First-principles data

1. Si0.5Ge0.5(100)-(2×1), with one H on each dimer atom, etch step (*Si)2(*SiH)Ge(OH) + H2O(g) + H2O(g) → (*Si)(*SiH)Ge(OH)2 + *SiH + H2O(g) (H2O breaking the Ge-Si back bond, with a second H2O as the proton's relay), at the Ge that starts bonded to O at 1.81, Si at 2.40, Si at 2.41 and Si at 2.46 Å, whose 2.41 Å bond breaks, 1.22 nm² cell: r2SCAN+rVV10 (remark: not checked against measurements; one random arrangement of the alloy) co-adsorption energy of both molecules before reaction (negative if bound) -1.03 eV, reaction energy (from the separated reactants to the separated products) 0.27 eV, reaction energy (from the separated reactants to the adsorbed products, before desorption) -0.23 eV, desorption energy of the gaseous product 0.51 eV
2. Ge(110) with a single hydrogen atom chemisorbed on each first-layer germanium atom, etch step (*Ge)(*GeH)2GeF + HF(g) + H2O(g) → (*Ge)(*GeH)GeF2 + *GeH2 + H2O(g) (HF breaking the Ge-Ge chain bond, with H2O as the proton's relay), computational cell spanning 1.36 nm² in the surface plane: RPBE//r2SCAN+rVV10 (remark: not checked against measurements) co-adsorption energy of both molecules before reaction (negative if bound) -0.50 eV, reaction energy (from the separated reactants to the separated products) 1.02 eV, reaction energy (from the separated reactants to the adsorbed products, before desorption) 0.98 eV, desorption energy of the gaseous product 0.04 eV
3. amorphous SiO2 with a surface concentration of 1.4 free –OH sites/nm², etch step (*O)3Si(OH) + HF(g) + HF(g) → (*O)3SiF + HF(g) + H2O(g) (HF replacing OH, with a second HF as the proton's relay), Si site with initial Si-O bond lengths of 1.62, 1.64, 1.64 and 1.66 Å, cleavage of the 1.62 Å bond, 1.45 nm² surface cell: RPBE//r2SCAN+rVV10 (remark: not checked against measurements; one patch of a glass that a learned potential made; one site of one small amorphous model; the surface is metastable, as it has a lower form) co-adsorption energy of both molecules before reaction (negative if bound) -0.40 eV
4. amorphous HfO2 with 6.7 F/nm², etch step *HfF4 + *O + HF(g) + H2O(g) → *HfF4-F + *O-H + H2O(g) (HF splitting its H-F bond over HfF4 and O, with H2O as the proton's relay), bonded neighbors of one Hf in the initial state: O (1.96, 2.03, 2.03 Å), F (2.16, 2.18, 2.25, 2.43 Å), lateral cell area 1.19 nm²: r2SCAN+rVV10 (remark: not checked against measurements; one patch of a glass that a learned potential made; one site of one small amorphous model; the surface is metastable, as it has a lower form) co-adsorption energy of both molecules before reaction (negative if bound) -2.09 eV
5. amorphous Si3N4 terminated with 4.3 F atoms and 4.3 NH groups per nm², etch step (*N)2SiF2 + HF(g) + H2O(g) → (*N)SiF3 + *NH + H2O(g) (HF breaking the Si-N back bond, with H2O as the proton's relay; once the site has reacted with 1 HF), cleavage of the 1.72 Å bond of the Si initially coordinated by F at 1.58 and 1.58 Å and N at 1.72 and 1.74 Å, cell area 1.16 nm²: r2SCAN+rVV10 (remark: not checked against measurements; one patch of a glass that a learned potential made; one site of one small amorphous model; the surface is metastable, as it has a lower form) co-adsorption energy of both molecules before reaction (negative if bound) -1.21 eV, reaction energy (from the separated reactants to the separated products, at the best site found) -1.49 eV
6. GaN(10-10) facet whose top Ga atoms each carry one OH and whose top N atoms each carry one H, etch step *Ga + *NH + HCl(g) + H2O(g) → *Ga-Cl + *NH-H + H2O(g) (HCl splitting its H-Cl bond over Ga and NH, with H2O as the proton's relay), computational cell spanning 0.99 nm² in the surface plane: r2SCAN+rVV10 (remark: not checked against measurements) co-adsorption energy of both molecules before reaction (negative if bound) -1.13 eV, reaction energy (from the separated reactants to the separated products) 0.83 eV, reaction energy (from the separated reactants to the adsorbed products, before desorption) 0.26 eV, desorption energy of the gaseous product 0.57 eV
7. InP(100)-(2×2), ending in P dimers with one H each, etch step *In + *PH + HF(g) + NH3(g) → *In-F + *PH-H + NH3(g) (HF splitting its H-F bond over In and PH, with NH3 as the proton's relay), simulation cell with a 1.39 nm² cross-section parallel to the surface: rev-vdW-DF2//r2SCAN+rVV10 (remark: not checked against measurements) co-adsorption energy of both molecules before reaction (negative if bound) -1.14 eV, reaction energy (from the separated reactants to the separated products) -0.52 eV, reaction energy (from the separated reactants to the adsorbed products, before desorption) -0.77 eV, desorption energy of the gaseous product 0.25 eV
8. H-Si(100) surface (2×1, 1 H on each dimer atom), etch step (*O)2(*SiH)SiF + HF(g) + H2O(g) → (*O)(*SiH)SiF2 + *OH + H2O(g) (HF breaking the Si-O back bond, with H2O as the proton's relay; O inserted in two of its back bonds), computational cell spanning 1.18 nm² in the surface plane: r2SCAN+rVV10 (remark: not checked against measurements) co-adsorption energy of both molecules before reaction (negative if bound) -0.91 eV, reaction energy (from the separated reactants to the separated products) -0.62 eV, reaction energy (from the separated reactants to the adsorbed products, before desorption) -0.95 eV, desorption energy of the gaseous product 0.33 eV
9. amorphous Al2O3 with 7.2 OH per nm², etch step *Al + *OH + HF(g) + HF(g) → *Al-F + HF(g) + H2O(g) (HF turning OH into H2O, with a second HF as the proton's relay), 1.11 nm² cell: HSE06-D3(BJ)//r2SCAN+rVV10 (remark: not checked against measurements; one patch of a glass that a learned potential made; other bonds change too; the surface is metastable, as it has a lower form) co-adsorption energy of both molecules before reaction (negative if bound) -1.61 eV